Calculated properties

[SCAN] monoclinic Hf2ZrTiN4 (P2/m), substitutional O on the N site (ON) (next to 3 Hf, 2 Ti and 1 Zr), 6.25% O: density of states within about 0.4 eV of the Fermi energy = 0.349 states/eV per atom
[PBEsol] HfVO4, atomically thin sheet (remark: doubtful): density of states within about 0.4 eV of the Fermi energy = 0.473 states/eV per atom, spin polarisation in the vicinity of the Fermi level = 99.17 %
[PBEsol] monoclinic HfZr3Ge2Si6 (C2): density of states within about 0.4 eV of the Fermi energy = 0.328 states/eV per atom, E_mix (ref. Hf2GeSi3 and Zr2GeSi3, both C2) = -0.252 meV atom⁻¹
[PBEsol] monoclinic TaNb2W3C5 (Cm): density of states within about 0.4 eV of the Fermi energy = 0.387 states/eV per atom, E_mix (ref. Nb3W3C5 and Ta3W3C5, both Cm) = -4.476 meV atom⁻¹
[PBE] trigonal TaSiC2 (P3m1), neutral Si-site vacancy (VSi) (site 1 of 2), under +1.5% of biaxial strain in the (0001) plane (on the ordered crystal's own axes), 32-atom cell: density of states within about 0.4 eV of the Fermi energy = 0.366 states/eV per atom
[r2SCAN] triclinic Ru3Ga4 (P-1): density of states within about 0.4 eV of the Fermi energy = 0.668 states/eV per atom
[PBEsol] W2ReO9 (Cmmm): density of states within about 0.4 eV of the Fermi energy = 0.132 states/eV per atom
[GFN1-xTB (tight binding)] NbWS4 (P-6m2), under +3% of biaxial strain in the (0001) plane: density of states within about 0.4 eV of the Fermi energy = 0.499 states/eV per atom
[rev-vdW-DF2] Hf3Nb2C5 (C2/m), S substituting for C (site 3 of 3), 1 in 15: density of states within about 0.4 eV of the Fermi energy = 0.270 states/eV per atom
[PBEsol] La3Ag4Sn4 (C2/m): density of states within about 0.4 eV of the Fermi energy = 0.302 states/eV per atom
[PBE] orthorhombic Nb2CN (Pmm2), neutral Nb-site vacancy (VNb) (next to 4 C and 2 N), 32-atom cell: density of states within about 0.4 eV of the Fermi energy = 0.457 states/eV per atom
[PBE] tetragonal ordered Hf0.75Zr0.25N (I4/mmm), neutral N-site vacancy (VN) (next to 4 Hf and 2 Zr), 32-atom cell: density of states within about 0.4 eV of the Fermi energy = 0.321 states/eV per atom
[PBE] rhombohedral MgAu2PbSn2 (R3m), substitutional Ge on the Sn site (GeSn) (3-fold site), 7.14% Ge: density of states within about 0.4 eV of the Fermi energy = 0.377 states/eV per atom
[LDA] orthorhombic CoNiAsP (Pmm2): density of states within about 0.4 eV of the Fermi energy = 0.570 states/eV per atom
[LDA] tetragonal Hf2Ge (I4/mcm): density of states within about 0.4 eV of the Fermi energy = 0.418 states/eV per atom
[SCAN] tetragonal BaFe2PAs (I4mm), substitutional Cs on the Ba site (CsBa), 1 in 5: density of states within about 0.4 eV of the Fermi energy = 0.705 states/eV per atom
[r2SCAN] tetragonal BaMg2Zn2Si3 (P-4m2), substitutional Hf on the Ba site (HfBa), 1 in 4: density of states within about 0.4 eV of the Fermi energy = 0.222 states/eV per atom
[PBE] orthorhombic Li2ScTa (Pmm2): density of states within about 0.4 eV of the Fermi energy = 0.877 states/eV per atom, VRH shear modulus G = 16.33 GPa, VRH Young's modulus = 44.34 GPa
[WC] WGeSi (I4mm), As substituting for Si, 1 in 9: density of states within about 0.4 eV of the Fermi energy = 0.218 states/eV per atom
[optB88-vdW] rhombohedral Hf2Ti3CN4 (R-3m), neutral N-site vacancy (VN) (next to 6 Ti), 40-atom cell: density of states within about 0.4 eV of the Fermi energy = 0.370 states/eV per atom
[AM05] Nb2CAs MAX phase: density of states within about 0.4 eV of the Fermi energy = 0.358 states/eV per atom
[PBE] rhombohedral Ga2NAs (R3m): density of states within about 0.4 eV of the Fermi energy = 0.130 states/eV per atom
[PBEsol] monoclinic SnPt3SSe7 (Pm): density of states within about 0.4 eV of the Fermi energy = 0.202 states/eV per atom
[revPBE] cubic InBTeF4 (F-43m), substitutional Sb on the Te site (SbTe), 1 in 4 (remark: doubtful: the average over energy may be far from the value at the Fermi level itself, and can even change the other way): density of states within about 0.4 eV of the Fermi energy = 0.265 states/eV per atom
[PBEsol] orthorhombic TiVCo2Si2 (Pmn21), neutral Si on the Co site (Si_Co) (site 2 of 2), 24-atom cell: density of states within about 0.4 eV of the Fermi energy = 0.735 states/eV per atom
[PBEsol] trigonal TiMoN2 (P-3m1), substitutional Sn on the Ti site (SnTi), 1 in 9: density of states within about 0.4 eV of the Fermi energy = 0.357 states/eV per atom
[LAK] PtPdSi2 (Pmn21): density of states within about 0.4 eV of the Fermi energy = 0.232 states/eV per atom
[r2SCAN] orthorhombic ordered TiSi0.5Ge0.5 (Pmmm): density of states within about 0.4 eV of the Fermi energy = 0.569 states/eV per atom
[PBE+D3(BJ)] HfZrS2Te2 (P3m1), neutral Hf-on-Zr antisite, 24-atom cell: density of states within about 0.4 eV of the Fermi energy = 0.210 states/eV per atom
[r2SCAN] tetragonal WCrO4 (P-421m) (remark: doubtful: the average over energy may be far from the value at the Fermi level itself, and can even change the other way): density of states within about 0.4 eV of the Fermi energy = 0.100 states/eV per atom
[PBEsol] LaAc (P4/mmm): density of states within about 0.4 eV of the Fermi energy = 1.645 states/eV per atom
[r2SCAN] NiFe (R-3m), neutral Fe vacancy, 32-atom cell: density of states within about 0.4 eV of the Fermi energy = 0.924 states/eV per atom, spin polarisation in the vicinity of the Fermi level = -71.05 %, net spin magnetization integrated over the cell = 54.76 μB, highest spin magnetic moment among all atomic sites = 2.948 μB